Formula  System  Method  Remark  Mean bond length of Y [Å]  Shortest bond of Y [Å]  Effective coordination number of Y  Largest displacement of Y from its ideal site [Å]  Mean bond length of Mg [Å]  Shortest bond of Mg [Å]
Y_Mg + V_Mg co-doped rocksalt MgO (4 and 2 per 16 f.u.)  space group C2, fully optimized lattice, most stable atomic arrangement found  r2SCAN+rVV10  not checked against measurements  2.240  2.124  5.6  0.32  2.117  1.984